First-principles data

Within r2SCAN, a 2D slab of BiSbSnTe<sub>4</sub> [R3m] (2-layer slab) (remark: doubtful) is found to have an ionization potential (IP) of 4.80 eV. The (110) surface of ZB AsGa (8.1 Å thick) was studied in PBEsol, where its calculated smallest direct gap equals 1.267 eV. Measurements on bulk AsGa (F-43m) find a band gap of 1.42 eV (298 K, direct).